First-principles data

surface reaction SiH$_2$I$_2$(a) → SiH$_2$I(a) + I(a) on the Si termination of tetragonal WSi$_2$(112) in the presence of 5.6 preadsorbed I atoms per nm², simulation cell of 1.24 nm² in the surface plane | rev-vdW-DF2 (remark: the layer has a lower arrangement that the search missed; the surface itself rearranges; the layer rearranges into a higher form than its reference, and a lower one may exist; may include a further rebuilding of the surface) | Si-I distance in the transition state (breaking bond) 2.82 Å | magnitude of the transition state's imaginary frequency (rigid slab) 190 cm-1 | net Bader charge on the adsorbate in the transition state -0.12 e | zero-point correction to the forward barrier -0.04 eV
the reaction SiF3I* → SiF3* + I* on Si-terminated Mo5Si3(110) | rev-vdW-DF2 | Si-I distance in the transition state (breaking bond) 2.70 Å | magnitude of the transition state's imaginary frequency (rigid slab) 71 cm-1 | net Bader charge on the adsorbate in the transition state -0.19 e | zero-point correction to the forward barrier -0.02 eV